Calculated properties

| Crystal | Symmetry | Method | Volume [Å³ per atom] |
|---|---|---|---|
| Co₃Al₃Si | R3̄m | PBEsol | 12.3 |